Computed values

Formula; Space group; Case; Theory; Remark; ⁹¹Zr anisotropic hyperfine coupling constant b (A∥ = a + 2b) [MHz]
HfO2; Pca21, #29; nearest-neighbor Ta_{Hf}–Zr_{Hf} pair, charge -1, spin 1, about C1 symmetry, nucleus: Zr with 7 O at 2.06 to 2.32 Å, part of the defect, 3.34 Å from the atom with the most spin; r2SCAN on HSE06 geometries; "hardly checked against measurements for such a metal; the electron may be partly the host's own; the isotropic part lacks core polarization; in a test radical the isotropic part was over 25% off the all-electron value"; -0.72
baddeleyite (ZrO2); -; nearest-neighbor C_{O}–Sr_{Zr} pair, charge -1, spin 1/2, on the O site with 3 Zr at a mean 2.09 Å, about C1 symmetry, nucleus: Zr with 7 O at 2.05 to 2.27 Å, 3.13 Å from the atom with the most spin; DFT-HSE06; the isotropic part lacks core polarization; -2.04